Calculated properties

| compound | space group | case | method | incompressibility [GPa] |
|---|---|---|---|---|
| Ti7Ni3Pt6N3 | #221 | - | DFT-PBEsol | 245 |
| Zr2N2Po | #62 | - | r2SCAN+rVV10 | 106 |
| Mg2Pt4Si | P4/mmm | - | DFT-r2SCAN | 171 |
| Ti3Nb2Au3C4 | #194 | - | DFT-PBEsol | 215 |
| HfSn3O8 | Pmn21 | - | DFT-r2SCAN | 212 |
| HfNi | Pnma | - | DFT-r2SCAN | 160 |
| Zr3PbB5 | #187 | - | DFT-r2SCAN | 123 |
| zirconium diphosphide | #12 | - | DFT-r2SCAN | 100 |
| CsLuHf2O6 | Pmm2 | - | DFT-r2SCAN | 46 |
| Mn5O8 | #212 | - | r2SCAN+U | 147 |
| Ag2NiO2 | #166 | - | r2SCAN+U | 150 |
| ThCN | #12 | spin-restricted | DFT-r2SCAN | 106 |
| KCr3Ir2S8 | #12 | - | DFT-r2SCAN | 74 |
| ordered InTe0.5Se0.5 | #160 | - | r2SCAN+rVV10 | 26 |
| Ca3Zn2As2Se2 | #166 | - | r2SCAN+rVV10 | 61 |
| RbCuS2 | Cmcm | - | DFT-r2SCAN | 19 |
| GaTiV2N2 | #194 | - | DFT-r2SCAN | 189 |
| CsCuHfSe2S | #63 | - | DFT-r2SCAN | 40 |
| ThGeS4 | I41/a | - | r2SCAN+rVV10 | 89 |
| MgWSiN4 | #82 | - | DFT-r2SCAN | 112 |
| Zn15PtTe16 | #121 | - | r2SCAN+rVV10 | 53 |
| Zr6GeSb | #81 | - | DFT-r2SCAN | 113 |
| Ca3HfZn10 | Immm | - | DFT-r2SCAN | 63 |
| Ba7Nb6O21 | R-3m | - | DFT-r2SCAN | 136 |